Simulation summary

According to LDA, ScZrVMn [Pmmm] (+6.75% shear strain between [100] and [010]) (remark: not the ground state) has a DOS within ~0.2 eV of EF of 1.762 states/eV per atom, a mean carrier speed at the Fermi energy of 2.324 10⁵ m/s, a DOS spin polarization near EF of -17.49 % and a maximum atom-resolved spin moment of 1.366 μ_B. At the LDA (VWN) level, PtAg2H2 [Immm] (under uniaxial strain of +1.5% in the [010] direction) shows a DOS within ~0.2 eV of EF of 0.164 states/eV per atom. According to PBEsol, ZrRu2Nb2N5 [Imm2] has a DOS within ~0.2 eV of EF of 0.499 states/eV per atom. According to PBE, lanthanum nickel dicarbide [Amm2] has a DOS within ~0.2 eV of EF of 0.512 states/eV per atom and a mean carrier speed at the Fermi energy of 2.943 10⁵ m/s. According to PBEsol, B2 CaCd has a DOS within ~0.2 eV of EF of 0.642 states/eV per atom. According to r2SCAN, Hg2Ge [I4_1/amd] has a DOS within ~0.2 eV of EF of 0.429 states/eV per atom. According to PBE, ThCr2Si2-type Co2ScSi2 has a DOS within ~0.2 eV of EF of 0.530 states/eV per atom, an intraband plasma frequency ωp (isotropic average) of 3.865 eV, a ħω_p,ab of 3.309 eV, a c-axis unscreened plasma energy of 4.787 eV, a bulk resistivity × MFP, directional mean of 14.05 10⁻¹⁶ Ω m² and a basal-plane resistivity scaling figure of merit (ρ0λ) of 17.08 10⁻¹⁶ Ω m². At the PW91 level, Fe2Pd [P-6m2] shows a DOS within ~0.2 eV of EF of 1.082 states/eV per atom, a DOS spin polarization near EF of -71.87 % and a maximum atom-resolved spin moment of 2.833 μ_B. According to LAK, Sr2CdInBi4 [I-4m2] has a DOS within ~0.2 eV of EF of 0.270 states/eV per atom. At the LDA level, SnWSe4 [P3m1] (at 4 gigapascals) shows a DOS within ~0.2 eV of EF of 0.271 states/eV per atom. At the r2SCAN level, V2Nb4C3 [P-3m1] (remark: doubtful) shows a DOS within ~0.2 eV of EF of 0.425 states/eV per atom. According to PBEsol, tr3-calcium disilicide (-1.2% (0001) biaxial strain) has a DOS within ~0.2 eV of EF of 0.244 states/eV per atom, a mean carrier speed at the Fermi energy of 4.084 10⁵ m/s, an energy relative to the unstrained structure of 3.267 meV/atom and a mean biaxial stress (tension positive) of -2.075 GPa. According to LDA+U, CeZnCuO4 [I4mm] (on the lattice of CeCdCuO4) has a DOS within ~0.2 eV of EF of 0.171 states/eV per atom. At the PBEsol level, a nanosheet of SnTa2S4Se2 shows a DOS within ~0.2 eV of EF of 0.270 states/eV per atom. At the r2SCAN level, Au3CuSn4 [C2/m] (-2% (001) biaxial strain) shows a DOS within ~0.2 eV of EF of 0.323 states/eV per atom, an energy relative to the unstrained structure of 6.568 meV/atom and a mean biaxial stress (tension positive) of -2.339 GPa. According to PW91+U, SrFeCO2 [P4/mmm] (under uniaxial strain of -1.5% in the [001] direction) has a DOS within ~0.2 eV of EF of 0.254 states/eV per atom, a DOS spin polarization near EF of 11.26 %, a maximum atom-resolved spin moment of 3.146 μ_B, an energy relative to the unstrained structure of 1.755 meV/atom and a uniaxial stress (tension positive) of -2.969 GPa. At the r2SCAN level, VAl [P4/mmm] shows a DOS within ~0.2 eV of EF of 0.614 states/eV per atom and a mean carrier speed at the Fermi energy of 4.040 10⁵ m/s. According to PBEsol, HfZrNbN3 [I4mm] (+1.6% (001) biaxial strain) has a DOS within ~0.2 eV of EF of 0.370 states/eV per atom, an energy relative to the unstrained structure of 11.88 meV/atom and a mean biaxial stress (tension positive) of 10.48 GPa. At the SCAN level, NbMo3 [Cmmm] (under uniaxial strain of +2% in the [010] direction) shows a DOS within ~0.2 eV of EF of 0.477 states/eV per atom and a mean carrier speed at the Fermi energy of 7.438 10⁵ m/s. According to LDA+SOC, Pd [Fm-3m] has a DOS within ~0.2 eV of EF of 2.065 states/eV per atom and a mean carrier speed at the Fermi energy of 2.933 10⁵ m/s. At the rVV10 level, PtSeTe [P3m1] (at 0.5 gigapascals) shows a DOS within ~0.2 eV of EF of 0.351 states/eV per atom and a mean carrier speed at the Fermi energy of 4.915 10⁵ m/s. According to LAK, TiWN [Cm] ((001) in-plane biaxial strain of -2.25%, no out-of-plane cell relaxation) has a DOS within ~0.2 eV of EF of 0.302 states/eV per atom. According to revPBE, WRuIrCo [Pmmm] (under uniaxial strain of +0.75% in the [100] direction) has a DOS within ~0.2 eV of EF of 0.518 states/eV per atom and a mean carrier speed at the Fermi energy of 4.738 10⁵ m/s. At the GFN1-xTB (tight binding) level, Ti3SiO4 [Imm2] shows a DOS within ~0.2 eV of EF of 0.772 states/eV per atom. According to PBEsol, La3Zn [Pm-3m] has a DOS within ~0.2 eV of EF of 1.121 states/eV per atom. According to PBE, Ti2RuAlO6 [C2/m] (at 12 gigapascals) has a DOS within ~0.2 eV of EF of 0.687 states/eV per atom and a DOS spin polarization near EF of 65.57 %. At the PBEsol level, Sb2TiGaO6 [I4/m] (at 12 GPa) shows a DOS within ~0.2 eV of EF of 0.273 states/eV per atom. At the r2SCAN level, Pt5Rh3 [I4/mmm] shows a DOS within ~0.2 eV of EF of 1.714 states/eV per atom. According to LDA, InAl2 [I4/mmm] (at 8 gigapascals) has a DOS within ~0.2 eV of EF of 0.395 states/eV per atom. At the r2SCAN level, delta′-dititanium nitride (-0.5% (100) biaxial strain) shows a DOS within ~0.2 eV of EF of 0.420 states/eV per atom. According to optB88-vdW, ordered Ta0.2Nb0.8P [C2/m] has a DOS within ~0.2 eV of EF of 0.678 states/eV per atom. At the PBEsol level, TiCoCuAl [P4mm] (+0.8% biaxial strain in the (001) plane) shows a DOS within ~0.2 eV of EF of 0.717 states/eV per atom, a mean carrier speed at the Fermi energy of 2.971 10⁵ m/s, an energy relative to the unstrained structure of 0.845 meV/atom and a mean biaxial stress (tension positive) of 1.510 GPa.